Calculated properties

compound & symmetry & case & theory & remark & calculated band-gap energy [eV] & experiment \\
\hline
Cd6S5Se & P3m1 & +1.6% biaxial strain in the (10-10) plane, other dimensions held & HSE06@PBE & - & 1.56 & - \\
BiCa6N2Pb & Fm-3m & - & DFT (r2SCAN) & - & 0.00 & - \\
CdMgSe4Zn2 & Amm2 & - & PBE+D3(BJ) & - & 1.31 & - \\
Al2BiLaO6 & P-3m1 & lattice fixed to that of LaYAl2O6 & DFT (LDA) & - & 2.15 & - \\
ordered Hf0.25Ti0.75O2 & Cm & +3.6% biaxial strain in (001), no Poisson relaxation & hybrid DFT (HSE06) & - & 3.51 & - \\
Mg3S2Se & P-3m1 & (11-20)-plane biaxial strain: -2% & GW (G0W0@PBE) & - & 3.17 & - \\
HfTeF2 & P4/mmm & +2% biaxial strain in the (001) plane, other dimensions held & B3LYP & - & 1.01 & - \\
Ga4Al4As7Sb & Pm & - & HSE06@PBE & - & 1.16 & - \\
Fe3NV & P4/mmm & (110)-plane biaxial strain: -1.5% & DFT (r2SCAN) & doubtful & 0.00 & - \\
ordered WS1.5Te0.5 & P3m1 & - & HSE06@PBE & - & 1.01 & - \\
AuBiF4 & Cmmm & - & hybrid DFT (HSE06) & - & 2.11 & - \\
CdS2Se2Zn3 & P3m1 & at a pressure of 6 GPa & HSE06+D3(BJ)-ATM & - & 1.94 & - \\
B1 lead monoselenide & - & - & DFT (PBE) & - & 0.44 & band gap 0.27 eV (halite) \\
CuCdAsBr & - & sheet & PBEsol+SOC & - & 0.00 & - \\
ordered Sc0.75In0.25N & Cmmm & ε_[001] = -1%, uniaxial & GW (G0W0@PBE) & - & 1.71 & - \\
Sb2STe2 & R3m & +2.25% biaxial strain in the (0001) plane, other dimensions held & HSE06@PBE & - & 0.67 & - \\